First-principles data

| Crystal | Symmetry | Case | experiment | Theory | Remark | Result |
|---|---|---|---|---|---|---|
| rhombohedral InScO3 | R32, #155 | keeping the InGaO3 lattice | - | LDA | - | effective mass of electrons 0.36 m0 |
| tetragonal TiCo2Al | P4/mmm, #123 | - | - | PBEsol | - | DOS near E_F (about ±0.2 eV) 0.708 states/eV per atom; average Fermi velocity 2.823 10⁵ m/s |
| monoclinic InGa4AlAs6 | Cm, #8 | - | - | PBE | doubtful: it includes the strain energy of another functional's geometry | formation enthalpy -0.32 eV/atom |
| tetragonal SrAl2ZrO6 | P4/mmm, #123 | - | - | SCAN | - | softest optical mode frequency at q = 0 (negative if unstable) -247.2 cm-1 |
| gamma-trisilicon tetranitride | - | ε_biax = -0.8% in the (001) plane | unstrained Si3N4 (c (cubic), Fd-3m): band gap = 4.8 eV | HSE06@PBE | - | theoretical band gap E_g 4.72 eV |
| ZrSn3S4Se4 | P3m1 | +1.2% biaxial strain in the (0001) plane | - | PET-MAD-S 1.6+D3(BJ) (machine-learned potential) | - | elastic strain energy 3.109 meV atom⁻¹; direction-averaged in-plane stress σ_ip (positive for tension) 1.681 GPa |
| WSTe | P1 | - | - | HSE06+D3(BJ) | - | theoretical band gap E_g 1.32 eV |
| hexagonal Zn2Sc2O5 | P63/mmc, #194 | ε_biax = -2.25% in the (11-20) plane | - | MACE-MPA-0 (machine-learned potential) | - | elastic strain energy 7.476 meV atom⁻¹; direction-averaged in-plane stress σ_ip (positive for tension) -4.234 GPa |